(111)-oriented Al surface, 20.9 Å thick film by LDA → density of states within about 0.2 eV of the Fermi energy 0.364 states/eV per atom
La2TeI2 [R-3m], sheet, 1 layer by PBE+D3(BJ) → density of states within about 0.2 eV of the Fermi energy 0.496 states/eV per atom
(001)-oriented CoNiB2 surface [P21/m, #11], 5.3 Å thick film by PBEsol → density of states within about 0.2 eV of the Fermi energy 0.650 states/eV per atom
Ni, slab cut parallel to the (0001) plane, approximately 10 Å thick, with Cu on the outermost Ni sites by LDA → density of states within about 0.2 eV of the Fermi energy 1.331 states/eV per atom, spin polarisation of the electronic states near the Fermi level -67.76 %, largest single-site spin moment (m_max) 0.637 μ_B
(111)-oriented fcc Co surface, 6.0 Å thick film by PBEsol → density of states within about 0.2 eV of the Fermi energy 1.219 states/eV per atom, spin polarisation of the electronic states near the Fermi level -76.96 %, largest single-site spin moment (m_max) 1.819 μ_B
(101)-oriented fct CoPt surface, 13.1 Å thick film by WC → density of states within about 0.2 eV of the Fermi energy 1.216 states/eV per atom, spin polarisation of the electronic states near the Fermi level -67.66 %, largest single-site spin moment (m_max) 1.950 μ_B
TiVC2 [R-3m], (10-10) surface, 3.5 Å film by LDA → density of states within about 0.2 eV of the Fermi energy 0.423 states/eV per atom
(001)-oriented ordered PdGe0.5Si0.5 surface [P21/m, #11], 18.9 Å thick film by PBE → density of states within about 0.2 eV of the Fermi energy 0.364 states/eV per atom
NbNi3 [Pmmn] by PBEsol → density of states within about 0.2 eV of the Fermi energy 0.649 states/eV per atom
Fe5Ni [Cmmm, #65] by AM05 → density of states within about 0.2 eV of the Fermi energy 1.042 states/eV per atom, spin polarisation of the electronic states near the Fermi level 13.58 %, largest single-site spin moment (m_max) 2.342 μ_B
TaMo [Cmmm], (010) surface, 9.3 Å film by LDA → density of states within about 0.2 eV of the Fermi energy 0.813 states/eV per atom
FeNiB [Ima2] by r2SCAN → density of states within about 0.2 eV of the Fermi energy 0.535 states/eV per atom, spin polarisation of the electronic states near the Fermi level -59.89 %, largest single-site spin moment (m_max) 2.441 μ_B